compound; symmetry; case; method; result
TiMo3Ge7Si; Pm, #6; neutral Ti_Mo center (site 3 of 3), 24-atom cell, from the pure elements; PBEsol; formation energy -0.23 eV
WPd4; -; (001) surface slab, about 8 Å thick, with Ni for the outermost Pd; PBEsol; work function φ 4.76 eV
SrCaAl2O5; Cm, #8; -; HSE06; calculated electronic band gap 4.97 eV
Ta2WC3; I4/mmm, #139; -; HSE03; mean density of states in a window of roughly ±0.2 eV centred on E_F 0.334 states/eV per atom